[PBEsol on r2SCAN+rVV10 geometries] free-standing (110) film of 10 cation layers cut from zinc blende (F-43m) AlN, 5 H2O adsorbed per side per 54 Å², (2×2) surface unit cell, indices of the 4.4 × 4.4 × 4.4 Å bulk cell (remark: not checked against measurements): 0 K formation energy E_form relative to wurtzite bulk (P63mc) and H2O(g) = -200.7 meV per cation, energy of the crystal that it was cut from relative to the bulk wurtzite (P63mc) phase = 44.7 meV per cation
[RPBE] Al in hcp Ru at the symmetric tilt grain boundary with boundary plane (11-22) and rotation axis [1-100], Γ = 1/0.95 atoms/nm² (remark: only its sign in r2SCAN was checked against measurements): Δ(2γ_int) per solute atom in the Rice-Wang model, solute at its most stable site on either fracture surface (negative = embrittling) = -0.74 eV
[LAK on r2SCAN geometries] amorphous In-Zn oxide (In:Zn = 1:1), In atom (bonded to 6 O; 2.70 Å from the defect) at an O vacancy (charge +2; the missing O was bonded to 2 In and 2 Zn; nearest metals Zn at 2.3 Å, In at 2.5 Å, In at 2.7 Å, Zn at 3.1 Å and Zn at 3.2 Å) (remark: such values missed their lab check, which had only other elements; a learned potential made the glass): ¹¹⁵In C_Q = 228 MHz
[transition-state theory on rev-vdW-DF2//r2SCAN+rVV10] methylated a-SiO2 (SiOCH model) with 2.8 Si-CH3 and 1.4 OH per nm², reaction O-H* + Mo(NtBu)2(NMe2)2 → O-Mo(NtBu)2(NMe2)* + HNMe2 (Mo(NtBu)2(NMe2)2 = bis(tert-butylimido)bis(dimethylamido)molybdenum), lateral cell area 1.45 nm², under 10 Pa of gas (remark: not checked against measurements; one patch of a glass that a learned potential made; the slab may have a lower form): activation energy from the local Arrhenius slope for gaseous product desorption at 250 °C = 0.62 eV, log10 of the desorption rate constant of the gaseous product in s⁻¹ at 250 °C = 12.3
[HISS] H interstitial near the interface of SiO2 and Si0.75Ge0.25(001) strained to Si, 2.0 Å into the amorphous SiO2 from interface 2, bonded to 1 O at charge +1, bonded to 1 H at charge -1, Fermi level at the VBM of Si0.75Ge0.25, against H2 molecules (remark: one site in one model; not checked against measurements): formation energy (q = +1) = 0.62 eV
[PBEsol] perovskite SrTiO3 with 1 Ba for Sr in 4 formula units, (001) film at +3% biaxial strain, space group Pm, pseudocubic axes a ≤ b, single domain at 0 K and fixed strain (remark: the same calculation in r2SCAN+rVV10 missed its lab check; for one orientation of the dopants; the cell is polar, so this may be a frozen ferroelectric's response; omits the quantum motion that keeps real SrTiO3 non-polar): ΔD/(ε_0 ΔE) normal to the film between E = ±1 MV/cm = 66.8, P(1 MV/cm) − P(0) along the film normal = 5.82 μC/cm², stored energy density at an out-of-plane field of 1 MV/cm = 2.87 J/cm³
[ωB97M-V//r2SCAN+rVV10 with a CCSD(T) cluster correction] H-terminated Si(001)-(2×1) with one monolayer of Ge on top, bare only at the reaction site, reaction PHC(CH3)3* → PH2* + CH2C(CH3)2(g) (β-hydride elimination; the group's β H atom goes to the P atom that bore the alkyl) at the two atoms of one dimer (Ge-PHC(CH3)3 and Ge-H), in-plane supercell area 2.36 nm² (remark: not checked against measurements; a lower path may exist): energy barrier = 3.08 eV, reverse barrier from the adsorbed products = 2.11 eV
[LAK on r2SCAN geometries] a-InGaZnO (In:Ga:Zn = 3:2:1), O atom (neighbours Ga at 1.85 Å (which has 4 O), Ga at 1.90 Å (3 O), Zn at 1.91 Å (3 O); 2.63 Å from the defect) at an O vacancy holding one H (charge 0; as H on metal; the missing O was bonded to 1 Ga and 3 Zn; nearest metals Zn at 1.7 Å, Ga at 1.8 Å, Zn at 2.0 Å, In at 3.2 Å and Ga at 3.5 Å) (remark: not checked against measurements; a learned potential made the glass; this form is never the stable one in HSE06): isotropic component of the ¹⁷O hyperfine tensor = -45.0 MHz, smallest-magnitude principal value of the ¹⁷O hyperfine tensor = -33.7 MHz, oxygen-17 principal hyperfine parameter A of intermediate magnitude = -33.8 MHz, principal ¹⁷O HFCC (largest in magnitude) = -67.6 MHz
[r²SCAN] CoSi2 in No. 225, cleavage on the (110) plane, fluorite structure, cleaved between atomic layers 1.88 Å apart, both surfaces terminated by Co and Si (remark: not checked against measurements): relaxed work of separation W_sep in the 1×1 surface cell (both surfaces combined) = 3.89 J/m², ideal work of separation W_sep to create two unrelaxed surfaces = 3.95 J/m², ideal cleavage strength (rigid separation) = 31.4 GPa, separation δ at maximum traction = 0.45 Å, rigid W_sep per broken bond = 0.62 eV
[r2SCAN-D4//ωB97X-D3(BJ)] the gas-phase dissociative ionization e⁻ + ZnPh → Zn⁺ + Ph + 2 e⁻ (remark: not checked against measurements): thermodynamic energy threshold E_thr at 0 K = 10.49 eV
[DD-r2SCAN] diamond cubic Si in No. 227, complex formed by a substitutional Se atom and a substitutional As atom, μ_tot(q = +1) = 0 μB, μ_tot(q = 0) = 1 μB (remark: such values missed their lab check): E(q = +1, R_eq of q = 0) − E(q = +1, R_eq of q = +1) = 0.04 eV, HR factor, q = +1, starting at the q = 0 geometry = 1.2, effective vibrational energy ħΩ of the charge +1 state along the +1/0 configuration coordinate = 32 meV, E(q = 0, R_eq of q = +1) − E(q = 0, R_eq of q = 0) = 0.03 eV, HR factor, q = 0, starting at the q = +1 geometry = 1.1, effective vibrational energy ħΩ of the charge 0 state along the +1/0 configuration coordinate = 30 meV
[B2GP-PLYP-D3(BJ)//ωB97X-D3(BJ)] gas-phase dissociative electron attachment e⁻ + GaBr3(SMe2) → GaBr2(SMe2) + Br⁻ (remark: not checked against measurements): thermodynamic energy threshold E_thr at 0 K = 0.57 eV
[r²SCAN] In-Ga-O in the amorphous phase (In:Ga at. ratio 3:1), In atom (neighbours O at 2.17, 2.17, 2.23, 2.24, 2.27 and 2.62 Å; H at 2.00 Å; nearest metal In at 3.29 Å; 2.0 Å from the defect) at an O vacancy holding one H (charge +1; as H on metal; the missing O was bonded to 3 In; nearest metals In at 2.0 Å, In at 2.1 Å, In at 2.2 Å, In at 3.7 Å and In at 3.7 Å) (remark: not checked against measurements; a learned potential made the glass; without the cell's charged background, about 0.2 eV higher per unit of positive charge; with the core hole its sign may differ): In 1s binding energy shift without final-state effects, relative to the In average in the defect-free film = 0.49 eV, change in the atom's initial-state In 1s binding energy on introducing the defect = 0.66 eV
[ωB97X-D3(BJ)] gaseous GeCl3(StBu)⁺, doublet, cation of: (tert-butanethiolato)trichlorogermane: centre-to-ligand Ge–Cl distance = 2.084 Å, Ge–S distance = 2.312 Å, smallest angle between two Ge–Cl bonds at the same Ge atom = 113 deg, maximum Cl–Ge–Cl valence angle = 114 deg, smallest ∠(Cl–Ge–S) = 101 deg, largest Cl–Ge–S bond angle = 109 deg
[r2SCAN + transition-state theory with a kT/h prefactor] Ge dangling bond with three Ge back-bonds in the near-interface region of Ge(001) covered by GeO2, 1.5 Å into the Ge from interface 2, total charge 0, reaction: Ge• + H2 → Ge-H + H (remark: one path at one site in one model; the released atom ends up bonded, not free; not checked against measurements): lg(k_f/s⁻¹), ZPE-corrected, at 125 °C = -2.1, lg(k_f/s⁻¹), ZPE-corrected, at 400 °C = 4.3
[ωB97X-D3(BJ)] gaseous MoF4Cl2, name: dichlorotetrafluoromolybdenum: centre-to-ligand Mo–F distance = 1.823 Å, centre-to-ligand Mo–Cl distance = 2.253 Å, bond angle ∠(Cl–Mo–Cl) = 180 deg, θ_Cl-Mo-F = 90 deg, smallest angle between two Mo–F bonds at the same Mo atom = 90 deg, maximum F–Mo–F valence angle = 180 deg